First-principles data

r2SCAN run on UBi2 (space group P4/nmm), (100) surface, 4.4 Å film (remark: not the ground state; doubtful: the cell isn't fully relaxed) finished: density of states within about 0.2 eV of the Fermi level = 0.703 states/eV per atom, spin polarisation near the Fermi level = 12.84 %, largest spin moment on one atom = 2.446 μB
r2SCAN run on TaNbNi (space group Fddd), (100) surface, 5.0 Å film finished: density of states within about 0.2 eV of the Fermi level = 1.190 states/eV per atom
GAM run on Ga₄Co₅Mg (space group P4/mmm, #123) finished: density of states within about 0.2 eV of the Fermi level = 0.413 states/eV per atom
PBEsol run on Mo5Ir4Ni (space group P4/mmm), (101) surface, 10.8 Å film finished: density of states within about 0.2 eV of the Fermi level = 0.872 states/eV per atom
LDA run on TaCo4Al5 (space group P4/mmm), (101) surface, 5.6 Å film finished: density of states within about 0.2 eV of the Fermi level = 0.831 states/eV per atom
r2SCAN-L run on (001) AlInAu₃ surface (space group P2₁/m, #11), 16.1 Å slab finished: density of states within about 0.2 eV of the Fermi level = 0.305 states/eV per atom
r2SCAN run on In₂Ti₆O (space group P3̄m1, #164) finished: density of states within about 0.2 eV of the Fermi level = 0.923 states/eV per atom
r2SCAN run on MoIr5Al4 (space group P4/mmm) finished: density of states within about 0.2 eV of the Fermi level = 0.296 states/eV per atom
PBEsol run on Nb2VW (space group Fm-3m), (110) surface, 6.7 Å film finished: density of states within about 0.2 eV of the Fermi level = 1.244 states/eV per atom
HSE12 run on Nb6WRh (space group I4/mmm), (100) surface, 4.6 Å film finished: density of states within about 0.2 eV of the Fermi level = 0.800 states/eV per atom
PBEsol run on (010) AlZnZr₂ surface (space group Amm2, #38), 6.7 Å slab finished: density of states within about 0.2 eV of the Fermi level = 1.005 states/eV per atom
r2SCAN run on VRu3 (space group Pm-3m), (111) surface, 10.8 Å film finished: density of states within about 0.2 eV of the Fermi level = 1.169 states/eV per atom
HSE06 run on L12 Rh₃Ta (space group Pm3̄m, #221) finished: density of states within about 0.2 eV of the Fermi level = 0.341 states/eV per atom, mean Fermi velocity = 6.986 10⁵ m/s
HSE06 run on Rh₂RuZr₃ (space group P3̄m1, #164) finished: density of states within about 0.2 eV of the Fermi level = 0.696 states/eV per atom
EV93 run on Au₈Sb, film, in (110) orientation,, ≈13 Å thick, Au → Ag substitution at the outermost Au sites finished: density of states within about 0.2 eV of the Fermi level = 0.345 states/eV per atom
r2SCAN+SOC run on (112̄0) SnPdAg₂ surface (space group P6̄m2, #187), 7.5 Å slab (remark: doubtful) finished: density of states within about 0.2 eV of the Fermi level = 0.449 states/eV per atom
HSE06 run on (0001) Ga₄Mn₃ surface (space group R3̄m, #166), 6.5 Å slab finished: density of states within about 0.2 eV of the Fermi level = 0.238 states/eV per atom, spin polarisation near the Fermi level = 11.03 %, largest spin moment on one atom = 3.933 μB
PBEsol run on Ag₅Pt (space group P6̄2m, #189) finished: density of states within about 0.2 eV of the Fermi level = 0.300 states/eV per atom, shear modulus (Hill average) = 40.50 GPa, Young's modulus (Hill average) = 110.8 GPa, elastic constant C11 = 198.5 GPa, elastic constant C12 = 120.5 GPa, elastic constant C13 = 97.51 GPa
OFR2 run on Ag₄PdMg₅ (space group P4/mmm, #123) finished: density of states within about 0.2 eV of the Fermi level = 0.315 states/eV per atom
r2SCAN run on (110) Cu₂PtFe surface (space group P4mm, #99), 3.8 Å slab finished: density of states within about 0.2 eV of the Fermi level = 0.583 states/eV per atom, spin polarisation near the Fermi level = -48.13 %, largest spin moment on one atom = 3.310 μB
PBEsol run on BaAgSn (space group P4/nmm) finished: density of states within about 0.2 eV of the Fermi level = 0.658 states/eV per atom
HSE06 run on (001) Mo₂V surface (space group I4/mmm, #139), 18.4 Å slab finished: density of states within about 0.2 eV of the Fermi level = 0.800 states/eV per atom
EV93 run on V₂O₃ (space group C2/m, #12) finished: density of states within about 0.2 eV of the Fermi level = 0.637 states/eV per atom
r2SCAN run on Hf3Rh2CuGaAl2 (space group Amm2), (010) surface, 18.5 Å film (remark: doubtful) finished: density of states within about 0.2 eV of the Fermi level = 0.418 states/eV per atom